1. Ba4PtO6 (R-3c), (11-20)-oriented surface, top layer 2 Ba, then 2 O, from the bulk band edges: r2SCAN CBM depth below vacuum 0.51 eV
2. Mg2SnGeP4 (I-4), (001)-oriented surface, top layer a half layer of P, then MgSn, from the bulk band edges: HSE06 CBM depth below vacuum 3.62 eV
3. Ga2VMoO6 (C2/c), (100)-oriented surface, top layer Ga, then O, from the bulk band edges: r2SCAN+U CBM depth below vacuum 4.21 eV
4. Gd2Si2O7 (P21/c), (010) surface, ending in O (out of GdO) over half a plane of O, half a plane of O, Si, O, Gd (out of GdO) and GdSiO, from the bulk band edges: HSE06 CBM depth below vacuum 2.27 eV
5. Ba2Mg2P3 (C2/m), (001)-oriented surface, top layer P, then Ba, from the bulk band edges: HSE06 CBM depth below vacuum 2.22 eV
6. Zn2SnGeN4 (I-4), (001) surface, ending in Sn (out of ZnSn) over 2 N, from the bulk band edges: HSE06 CBM depth below vacuum 3.76 eV
7. Han purple (BaCuSi2O6) (I4/mmm), (001)-oriented surface, top layer a half layer of Ba, then CuO4, from the bulk band edges: r2SCAN CBM depth below vacuum 1.57 eV
8. Zn2MnTe3 (Cc), (010)-oriented surface, top layer ZnMnTe2, then ZnMnTe2, from the bulk band edges: r2SCAN+rVV10 CBM depth below vacuum 3.64 eV
9. BiScO4 (P2/c), (010) surface, ending in 2 O over Bi, from the bulk band edges: r2SCAN CBM depth below vacuum 5.93 eV
10. Cs3AsSe4 (Pnma), (011) surface, ending in Se over Cs, from the bulk band edges: HSE06 CBM depth below vacuum 2.82 eV
11. Na3AlP2 (Ibam), (110) surface, ending in half a plane of Na over Na, from the bulk band edges: r2SCAN CBM depth below vacuum 0.59 eV
12. dolomite-type CaCo(CO3)2, (01-12)-oriented surface, top layer a half layer of O, then C, O, a half layer of O and CaCo, from the bulk band edges: r2SCAN+U CBM depth below vacuum 3.55 eV